harmonic transition-state theory on r2SCAN+rVV10//rev-vdW-DF2 predicts that the reaction TiCpCl* → Ti(Cp)* + Cl* on Si-terminated C49-TiSi2(021) (axes a < c < b) (remark: the same calculation in rev-vdW-DF2 missed its lab check on barriers; the saddle has no imaginary mode on a rigid slab; the surface itself rearranges; the barrier may be far too high, as the path may not begin at the reactant's lowest pose) has a log10 kb (s⁻¹ per site, unit coverages) at 300 °C of 4.1.

ωB97M-V//ωB97X-D3(BJ) predicts that the gas-phase reaction Al(CH3CH(CH3)O)(CH3)2 + cyclo[OSiH2OSiH2OSiH2OSiH2] → Al(OSiH2OSiH2OSiH2OSiH2OCH(CH3)2)(CH3)2 (second reactant: a molecular model of a siloxane ring of four Si; surface modeled: silica) (remark: not checked against measurements; the new group bends back onto the metal, which a surface may not allow; the bond is only partly broken in the product) has an enthalpy of reaction at 298 K of -110.8 kJ/mol, a reaction free energy ΔG at 100 °C and 1 bar of -27.9 kJ/mol, a reaction free energy ΔG at 200 °C and 1 bar of -6.7 kJ/mol, a reaction free energy ΔG at 300 °C and 1 bar of 14.1 kJ/mol and a reaction free energy ΔG at 400 °C and 1 bar of 34.6 kJ/mol.